DFT results

formula  symmetry  case  method  remark  result
alpha-gallium mononitride  -  Sc at the Ga position complexed with a N-site vacancy, charge +1, atom: Sc with 3 N at 2.04 to 2.06 Å, part of the defect  r²SCAN ΔSCF  such values missed their lab check, which had only other elements  Sc 2p core-level shift with respect to Sc_Ga in the 0 charge state 0.84 eV; initial-state term of ΔE$_B$(Sc 2p) (reference: Sc on the Ga site, defect charge 0) 1.23 eV; core-hole screening contribution to the Sc 2p binding-energy shift with respect to substitutional Sc_Ga with charge 0 -0.39 eV
monoclinic zirconium oxide  -  Sc at the Zr position complexed with an O-site vacancy, charge +1, on the O site with 3 Zr at 2.05 to 2.16 Å, atom: Sc with 6 O at 2.06 to 2.25 Å, part of the defect  HSE06 ΔSCF on r²SCAN geometries  such values missed their lab check, which had only other elements  Sc 2p core-level shift with respect to Sc_Zr in the -1 charge state 0.42 eV
wurtzite aluminium nitride  P6$_3$mc  O at the N position complexed with Sc at the Al position, charge +1, atom: Sc with 3 N at 2.02 to 2.06 Å and 1 O at 2.10 Å, part of the defect  r²SCAN ΔSCF  such values missed their lab check, which had only other elements  Sc 2p core-level shift with respect to Sc_Al in the 0 charge state 1.11 eV; initial-state term of ΔE$_B$(Sc 2p) (reference: Sc on the Al site, defect charge 0) 1.13 eV; core-hole screening contribution to the Sc 2p binding-energy shift with respect to substitutional Sc_Al with charge 0 -0.02 eV